First-principles data

gas-phase dissociation tBuOH → (CH3)2COH + CH3, parent molecule: tert-butanol by ωB97M-V//ωB97X-D3(BJ) (remark: not checked against measurements) → bond dissociation energy at 0 K 3.61 eV
gas-phase RhBr3 fragmenting into RhBr2 and atomic bromine by PBE0-D3(BJ)//ωB97X-D3(BJ) (remark: not checked against measurements; a ground state's spin is unsure) → bond dissociation energy at 0 K 1.72 eV
bond scission in a free W(CO)5(PH3) molecule to form W(CO)5 and PH3 by B2GP-PLYP-D3(BJ)//ωB97X-D3(BJ) (remark: not checked against measurements) → bond dissociation energy at 0 K 1.87 eV
the gas-phase dissociation Ca(OH)2 → Ca(OH) + OH by ωB97M-V//ωB97X-D3(BJ) (remark: not checked against measurements) → bond dissociation energy at 0 K 4.68 eV
gas-phase dissociation Te(NMe2)2 → Te(NMe2) + NMe2 by ωB97M-V//ωB97X-D3(BJ) (remark: not checked against measurements) → bond dissociation energy at 0 K 1.73 eV
the gas-phase dissociation NbF4 → NbF3 + F by B2GP-PLYP-D3(BJ)//ωB97X-D3(BJ) (remark: not checked against measurements; a ground state's spin is unsure) → bond dissociation energy at 0 K 5.70 eV
bond scission in a free Ti(CF3)Cl3 molecule to form TiCl3 and CF3 by B2GP-PLYP-D3(BJ)//ωB97X-D3(BJ) (remark: not checked against measurements) → bond dissociation energy at 0 K 2.09 eV
gas-phase dissociation SnMeCl2 → SnMeCl + Cl by B2GP-PLYP-D3(BJ)//ωB97X-D3(BJ) (remark: not checked against measurements) → bond dissociation energy at 0 K 2.44 eV
the gas-phase dissociation SiH3(dmp) → SiH2(dmp) + H, dmp: 3-dimethylaminopropyl by r²SCAN-D4//ωB97X-D3(BJ) (remark: not checked against measurements) → bond dissociation energy at 0 K 3.61 eV
gas-phase RuS homolysis to Ru and S by r²SCAN-D4//ωB97X-D3(BJ) (remark: not checked against measurements; an atom's spin-orbit lowering may be too small) → bond dissociation energy at 0 K 4.37 eV
gas-phase dissociation HfF4(NMe3) → HfF3(NMe3) + F by B2GP-PLYP-D3(BJ)//ωB97X-D3(BJ) (remark: not checked against measurements) → bond dissociation energy at 0 K 7.07 eV
gas-phase dissociation Cl2 → Cl + Cl, parent molecule: chlorine by r²SCAN-D4//ωB97X-D3(BJ) (remark: not checked against measurements) → bond dissociation energy at 0 K 2.47 eV
dissociation of gaseous Ru(O2CH) into Ru and O2CH by PBE0-D3(BJ)//ωB97X-D3(BJ) (remark: not checked against measurements; an atom's spin-orbit lowering may be too small) → bond dissociation energy at 0 K 3.55 eV
gas-phase SiHI2 fragmenting into SiI2 and atomic hydrogen by B2GP-PLYP-D3(BJ)//ωB97X-D3(BJ) (remark: not checked against measurements) → bond dissociation energy at 0 K 2.08 eV
gas-phase dissociation Ru(dmbd) → Ru + dmbd, dmbd: 2,3-dimethylbutadiene by B2GP-PLYP-D3(BJ)//ωB97X-D3(BJ) (remark: not checked against measurements; an atom's spin-orbit lowering may be too small) → bond dissociation energy at 0 K 2.69 eV
gas-phase dissociation Hf(NMe2)(OH) → Hf(OH) + NMe2 by r²SCAN-D4//ωB97X-D3(BJ) (remark: not checked against measurements) → bond dissociation energy at 0 K 3.63 eV